Crystal	Case	Theory	Remark	Electronic reaction energy ΔE_r [eV]	Free energy change of the reaction at 200 °C, 1 bar of each gas [eV]	Free energy change of the reaction at 300 °C, 1 bar of each gas [eV]	Free energy change of the reaction at 400 °C, 1 bar of each gas [eV]
reaction MoO2Br2(g) + H2O(g) → Mo(s) + 3/2 O2(g) + 2 HBr(g)	-	r2SCAN+rVV10//rev-vdW-DF2	this method missed its lab check, putting depositions too far uphill	7.92	6.79	6.60	6.42
the reaction Ru(cymene)(chd)(g) → Ru(s) + cyclo[C(C(CH2)(CH3))CHCHC(CH3)CHCH](g) + C6H6(g) + 2 H2(g)	chd: 1,3-cyclohexadiene, cymene: p-cymene	rev-vdW-DF2	this method missed its lab check, putting depositions too far uphill	0.44	-2.15	-2.60	-3.04